- diamond-cubic Ge in Fd-3m, interstitial vanadium (V, which isn't a vacancy), at the measured lattice, charge +2, spin 3/2, about Td symmetry, nucleus: Ge with 4 Ge at 2.44 Å, 5.02 Å from the atom with the most spin, mean of 4 alike: PBEsol on HSE06 geometries (remark: the isotropic part lacks core polarization) a_iso(⁷³Ge) -4.50 MHz, anisotropic ⁷³Ge hyperfine coupling constant b (A∥ = a + 2b) -0.24 MHz